Simulation summary

## Sr3WP4 in P2_1/c, no. 14
r2SCAN meta-GGA results
cell volume per atom: 27.8 Å³ per atom